Computed values

DD-PBE0 on HSE06 geometries gives substitutional Sn adjacent to a native Si interstitial in diamond cubic Si in Fd-3m, #227 (charge +1, spin 1/2, about Cs symmetry, nucleus: Si with 4 Si at 2.35 to 2.44 Å and 1 Sn at 2.68 Å, 2.43 Å from the atom with the most spin, mean of 2 alike) (remark: this charge is never the stable one) a Voronoi spin population of the atom of 0.038 electrons. DD-PBE0 on HSE06 geometries gives a substitutional Cr impurity at the Si site in α-quartz SiO2 (charge 0, spin 1, about C2 symmetry, nucleus: Si with 4 O at 1.61 to 1.62 Å, 3.13 Å from the atom with the most spin, mean of 2 alike, the higher in isotropic coupling's size of 2 such) a Voronoi spin population of the atom of 0.004 electrons.